Pb2Si3C3Sn2 (R3m) by MACE-MPA-0 (machine-learned potential) -> mean atomic volume 20.6 Å3/atom